First-principles data

[GW (G0W0@r2SCAN)] Cs₂TiF₄Cl₂ in #12, S_Cl defect, 1 in 8 (remark: doubtful): calculated max. energy gap near E_F = 3.759 eV